Within rev-vdW-DF2//r2SCAN+rVV10, the etch step (*Si)SiF3 + HF(g) + H2O(g) → *SiH + H2O(g) + SiF4(g) (HF breaking the last Si-Si back bond, with H2O as the proton's relay; once the site has reacted with 2 HF) on Si0.5Ge0.5(100)(2×1) with one H per dimer atom (initial bond lengths of one Si at the site: Si–F 1.58, 1.59 and 1.59 Å, Si–Si 2.33 Å, 1.22 nm² surface cell) (remark: not checked against measurements; one random arrangement of the alloy) is found to have a ΔEco-ads of the two molecules prior to reaction (negative means binding) of -0.70 eV, an energy of the separated products relative to the separated reactants of -1.42 eV, a reaction energy before product desorption, relative to the separated reactants of -1.85 eV and a desorption energy of the two gaseous products together of 0.42 eV.
The etch step (*Si)GeF3 + HF(g) + H2O(g) → *SiH + GeF4(g) + H2O(g) (HF breaking the last Ge-Si back bond, with H2O as the proton's relay) on Si(111), with one H on each top Si atom (1.15 nm² cell) was studied in RPBE//r2SCAN+rVV10 (remark: not checked against measurements), where its ΔEco-ads of the two molecules prior to reaction (negative means binding) equals -0.35 eV, its energy of the separated products relative to the separated reactants equals 0.16 eV, its reaction energy before product desorption, relative to the separated reactants equals 0.20 eV and its desorption energy of the two gaseous products together equals -0.04 eV.
Within rev-vdW-DF2//r2SCAN+rVV10, the etch step (*O)2SiCl2 + HCl(g) + H2O(g) → (*O)SiCl3 + *OH + H2O(g) (HCl breaking the Si-O back bond, with H2O as the proton's relay; once the site has reacted with 1 HCl) on amorphous SiO2 surface bearing 4.1 OH per square nanometer (at the Si atom initially bonded to two O (1.60, 1.61 Å) and two Cl (2.02, 2.04 Å), 1.61 Å bond cleaved, 1.45 nm² surface cell) (remark: not checked against measurements; one patch of a glass that a learned potential made; one site of one small amorphous model; the surface is metastable, as it has a lower form) is found to have a pre-reaction coadsorption energy of the two molecules (negative values indicate binding) of -1.22 eV, an E_rxn (non-interacting products minus non-interacting reactants) of -0.17 eV, an energy of the adsorbed products relative to the separated reactants of -0.70 eV and a desorption energy of the gas-phase product of 0.53 eV.
Within HSE06-D3(BJ)//r2SCAN+rVV10, the etch step (*N)2(*NH)Si(SH) + HF(g) + H2O(g) → (*N)2(*NH)SiF + H2O(g) + H2S(g) (HF replacing SH, with H2O as the proton's relay) on β-Si3N4(0001) surface with 6.0 NH2 groups and 6.0 NH groups per nm² (cell area 1.50 nm²) (remark: not checked against measurements; a lower adsorbed state, with the proton already passed, may exist) is found to have a pre-reaction coadsorption energy of the two molecules (negative values indicate binding) of -1.06 eV.